With rev-vdW-DF2, we obtain for fcc Cu a minimum Cu-Cu distance of 2.551 angstrom.